Simulation summary

[B2GP-PLYP-D3(BJ)//ωB97X-D3(BJ)] dissociative electron ionisation of an isolated Pt(PF3)3 molecule into Pt(PF3)2⁺, neutral PF3 and 2 outgoing electrons (remark: not checked against measurements): 0 K thermochemical limit for the reaction = 10.16 eV
[r2SCAN-D4//ωB97X-D3(BJ)] electron-induced cleavage of a free SiCl(NH2)3 molecule into neutral SiCl(NH2)2, the NH2⁺ fragment ion and 2 outgoing electrons (remark: not checked against measurements): 0 K thermochemical limit for the reaction = 15.53 eV
[ωB97M-V//ωB97X-D3(BJ)] the gas-phase dissociative ionization e⁻ + SiFCl → SiCl + F⁺ + 2 e⁻ (remark: not checked against measurements): 0 K thermochemical limit for the reaction = 23.84 eV
[CCSD(T)//ωB97X-D3(BJ)] the gas-phase dissociative ionization e⁻ + Sb(OH) → Sb⁺ + OH + 2 e⁻ (remark: not checked against measurements; an atom's spin-orbit lowering may be too small): 0 K thermochemical limit for the reaction = 11.68 eV
[CCSD(T)//ωB97X-D3(BJ)] e + CF3CO → CF2CO⁻ + F (gas-phase dissociative attachment, rearranged anion), parent molecule: trifluoroacetyl radical (remark: not checked against measurements): 0 K thermochemical limit for the reaction = 2.59 eV
[B2GP-PLYP-D3(BJ)//ωB97X-D3(BJ)] SiH3⁻ + V(SiH3)2 fragmentation channel in DEA to gaseous V(SiH3)3 (remark: not checked against measurements; spin-contaminated): 0 K thermochemical limit for the reaction = 0.30 eV
[PBE0-D3(BJ)//ωB97X-D3(BJ)] gas-phase dissociative ionization e⁻ + CuCp(SMe2) → Cu(SMe2) + Cp⁺ + 2 e⁻ (remark: not checked against measurements): 0 K thermochemical limit for the reaction = 11.53 eV
[B2GP-PLYP-D3(BJ)//ωB97X-D3(BJ)] gas-phase dissociative electron attachment e⁻ + AuMe(NH3) → Au(NH3)⁻ (as loosely held pieces) + CH3 (remark: not checked against measurements): 0 K thermochemical limit for the reaction = 1.43 eV
[ωB97M-V//ωB97X-D3(BJ)] the gas-phase dissociative ionization e⁻ + CHF=CH → C2H2 + F⁺ + 2 e⁻, parent molecule: 2-fluorovinyl radical (remark: not checked against measurements): 0 K thermochemical limit for the reaction = 19.40 eV
[B2GP-PLYP-D3(BJ)//ωB97X-D3(BJ)] gas-phase dissociative electron attachment e⁻ + AlMe2(NHMe) → AlMe(NHMe)⁻ + CH3 (remark: not checked against measurements): 0 K thermochemical limit for the reaction = 2.60 eV
[ωB97M-V//ωB97X-D3(BJ)] the gas-phase dissociative ionization e⁻ + AlCl(OSiMe3) → AlCl + OSiMe3⁺ (rearranged) + 2 e⁻ (remark: not checked against measurements): 0 K thermochemical limit for the reaction = 9.42 eV
[PBE0-D3(BJ)//ωB97X-D3(BJ)] OH⁻ + SnF(OH) fragmentation channel in DEA to gaseous SnF(OH)2 (remark: not checked against measurements): 0 K thermochemical limit for the reaction = 0.09 eV
[ωB97M-V//ωB97X-D3(BJ)] dissociative electron ionization of gaseous Si(NiPr2) to rearranged NiPr2⁺ + Si + 2e⁻ (remark: not checked against measurements): 0 K thermochemical limit for the reaction = 8.98 eV
[PBE0-D3(BJ)//ωB97X-D3(BJ)] gas-phase dissociative ionization e⁻ + Ti(NH2)(NMe2) → Ti(NMe2)⁺ + NH2 + 2 e⁻ (remark: not checked against measurements; a structure keeps a stray imaginary mode): 0 K thermochemical limit for the reaction = 9.86 eV
[r2SCAN-D4//ωB97X-D3(BJ)] the gas-phase ion-pair formation e⁻ + RuCl2(CO)4 → RuCl(CO)4⁺ + Cl⁻ + e⁻ (remark: not checked against measurements): 0 K thermochemical limit for the reaction = 7.24 eV
[ωB97M-V//ωB97X-D3(BJ)] electron-induced loss of a singly charged chlorine cation from gas-phase AgCl(PH3) leaving neutral Ag(PH3) and 2 free electrons (remark: not checked against measurements): 0 K thermochemical limit for the reaction = 17.37 eV
[PBE0-D3(BJ)//ωB97X-D3(BJ)] the gas-phase dissociative electron attachment e⁻ + AlH2(OiPr) → AlH2⁻ + OiPr (remark: not checked against measurements): 0 K thermochemical limit for the reaction = 3.73 eV
[B2GP-PLYP-D3(BJ)//ωB97X-D3(BJ)] gas-phase dissociative ionization e⁻ + Ge(vinyl) → Ge⁺ + C2H3 + 2 e⁻ (remark: not checked against measurements): 0 K thermochemical limit for the reaction = 10.78 eV
[ωB97M-V//ωB97X-D3(BJ)] gas-phase dissociative ionization e⁻ + Hf(OMe)4(PH3) → Hf(OMe)4 + PH3⁺ + 2 e⁻ (remark: not checked against measurements): 0 K thermochemical limit for the reaction = 9.93 eV
[r2SCAN-D4//ωB97X-D3(BJ)] gas-phase dissociative ionization e⁻ + AlCl(NMe2) → AlCl⁺ + NMe2 + 2 e⁻ (remark: not checked against measurements): 0 K thermochemical limit for the reaction = 10.99 eV
[r2SCAN-D4//ωB97X-D3(BJ)] gas-phase ion-pair formation e⁻ + Ge(O)Me2 → GeMe2⁺ + O⁻ + e⁻ (remark: not checked against measurements): 0 K thermochemical limit for the reaction = 11.16 eV
[B2GP-PLYP-D3(BJ)//ωB97X-D3(BJ)] the gas-phase dissociative electron attachment e⁻ + ZnCl(hmds) → Zn(hmds) + Cl⁻, hmds: bis(trimethylsilyl)amido (remark: not checked against measurements): 0 K thermochemical limit for the reaction = 1.06 eV
[PBE0-D3(BJ)//ωB97X-D3(BJ)] gas-phase dissociative ionization e⁻ + SeH(OtBu) → SeH⁺ + OtBu + 2 e⁻ (remark: not checked against measurements): 0 K thermochemical limit for the reaction = 11.89 eV
[PBE0-D3(BJ)//ωB97X-D3(BJ)] the gas-phase ion-pair formation e⁻ + InMe2(OtBu) → InMe2⁺ + OtBu⁻ + e⁻ (remark: not checked against measurements): 0 K thermochemical limit for the reaction = 7.43 eV